Task: estimate the r2SCAN+rVV10 result for C12H8Hg2I4N6 (P-1).
Answer: calculated minimum direct band gap with spin-orbit coupling 1.10 eV

Task: estimate the r²SCAN result for TaPaBaO6 (P-31c).
Answer: calculated minimum direct band gap with spin-orbit coupling 3.55 eV